Computed values

half-Heusler RhZrSb by r2SCAN with the gap of HSE06, with independent particles -> film extinction coefficient at 365 nm 3.32, refractive index n of the film at 365 nm 4.14
Pt5P5HS5Cl2 (Cc) by Meep, on r2SCAN with the gap of HSE06 -> extinction ratio of the wire-grid polariser at a wavelength of 248 nm 53.1 dB
Ag2InAlO4 (P-3m1) by derived from AMSET without the carriers' screening of phonons (r2SCAN's bands fitted to HSE06's, with spin-orbit coupling), and from the phonons' Boltzmann equation (r2SCAN) -> peak n-type ZT at 900 K with the lattice thermal conductivity scaled from 300 K 0.070
zinc-blende AlSb, (331) facet by r²SCAN (remark: may be polar) -> surface energy γ 0.86 J m-2
PtLiAsO5 (P-1) by r2SCAN, for its lowest face -> surface formation energy per unit area 0.17 J m-2, ionisation potential (IP) of the facet 6.55 eV
Mg3TeO6 (Ia-3) by r²SCAN -> density 4.53 g/cm3, signed distance to the hull of all other phases (positive above) 28 meV per atom, cohesive energy per atom 4.75 eV/atom; vs observed: Mg3TeO6 (R-3): density 4.45 g/cm³ (single crystal, X-ray density, X-ray diffraction)
Co4LaNaP4 (P4/mmm) by r²SCAN -> density 5.91 g/cm3, signed distance to the hull of all other phases (positive above) 8 meV per atom, cohesive energy per atom 4.51 eV/atom, D(E_F) 0.52 per eV per atom
Au3Cu2Cs (P6/mmm) by r²SCAN -> density 11.19 g/cm3, signed distance to the hull of all other phases (positive above) 136 meV per atom, cohesive energy per atom 3.18 eV/atom, D(E_F) 0.20 per eV per atom
wurtzite GaN by TASK -> theoretical min. direct gap minus E_g (TASK mGGA) 0.00 eV
TiCuLiO3 (R3c) by DD-r2SCANH with spin-orbit coupling -> theoretical energy gap 2.73 eV
Na2WO4 (Fd-3m) by r2SCAN+rVV10 -> density 5.29 g/cm3, signed distance to the hull of all other phases (positive above) -73 meV per atom, cohesive energy per atom 5.51 eV/atom
anatase TiO2 by a thermal average over PBEsol's bands (fitted to HSE06's) -> n-type conductivity effective mass from HSE06 bands 0.634 m_0, conductivity effective mass of holes from the HSE06 band structure 1.727 m_0
MoPb3O6 (C2/c) by HSE06 -> magnetization M 0.00 μB/atom
Nb3Ta3Ce2S12 (R32) by r²SCAN -> formation energy per atom -1.61 eV/atom
Be4Ac3NdO10 (P1), (001) facet by r²SCAN -> surface energy γ 1.22 J m-2
MoMg3O6 (R3) by r²SCAN -> phononic thermal conductivity κ_ph parallel to the crystallographic a axis at 300 K from the BTE at the r2SCAN level 6.74 W/m-K, phonon thermal conductivity along b at 300 K from r²SCAN Boltzmann transport calculations 6.74 W/m-K, κ_L along c at 300 K (r2SCAN-BTE) 6.13 W/m-K, Λ at κ_cum/κ_L = 0.5 (r2SCAN phonon BTE, 300 K) 36.9 nm, direction-averaged phonon thermal conductivity of the isotopically pure crystal at 300 K from the Boltzmann transport equation with r2SCAN 6.63 W/m-K, r2SCAN BTE 4ph share of heat-carrying phonon scattering at T = 300 K 4.4 %
Sr3Ca6Sn2GeS12 (P3m1) by AMSET (on r2SCAN's bands) -> μ_e in the photodiode 108.2 cm²/(V s), μ_p in the photodiode 209.5 cm²/(V s)
ScLaSi2O4N2 (C2/c), temperature: 300 by r²SCAN -> lattice thermal conductivity along the most conductive direction at 300 K (BTE, r2SCAN) 10.05 W/m-K, direction-averaged phonon thermal conductivity of the isotopically pure crystal at 300 K from the Boltzmann transport equation with r2SCAN 8.26 W/m-K, r2SCAN BTE 4ph share of heat-carrying phonon scattering at T = 300 K 2.5 %, Λ at κ_cum/κ_L = 0.5 (r2SCAN phonon BTE, 300 K) 57.5 nm, phononic thermal conductivity κ_ph parallel to the crystallographic a axis at 300 K from the BTE at the r2SCAN level 7.88 W/m-K, phonon thermal conductivity along b at 300 K from r²SCAN Boltzmann transport calculations 6.79 W/m-K
TiNiPt2 (P4/mmm) by r²SCAN -> magnetization M 0.00 μB/atom
Pt4Mn2Mg3Sr3O18 (C2/m), temperature: 300 by Boltzmann equation in PET-OMat, on a structure that the potential relaxed and DFT didn't (remark: without scattering by spins) -> mean LTC at 300 K (phonon Boltzmann equation, machine-learned force field) 6.48 W/m-K, maximum directional lattice thermal conductivity κ_lat at T = 300 K (BTE with MLIP force constants) 9.36 W/m-K, lowest directional lattice thermal conductivity at 300 K from the Boltzmann transport equation with a machine-learning interatomic potential 1.84 W/m-K, κ_ph anisotropy ratio (max/min, 300 K, MLFF + BTE) 5.08, directionally averaged lattice thermal conductivity κ_L of the isotopically pure crystal at 300 K from the phonon BTE with an ML potential 6.60 W/m-K, lattice thermal conductivity along the a axis at 300 K from the Boltzmann transport equation with a machine learning interatomic potential 9.36 W/m-K
TaDyN2 (Pnma), (012) facet by r²SCAN -> surface energy γ 1.95 J m-2
Al2Pt5O4 (P3m1) by r²SCAN -> mean atomic volume 11.9 A^3/atom
RuTa4Hf (P4mm) by r²SCAN -> magnetization M 0.00 μB/atom
Na4SrC3N6 (Im-3m) by r²SCAN -> formation energy per atom -0.68 eV/atom